Computed values

With GGA-PBEsol, we obtain for SnGeSi2O8 in P1, No. 1 a computed energy band gap of 2.98 eV.

Calculations on a sheet of Hf3SeS5 with HSE yield a computed energy band gap of 1.86 eV.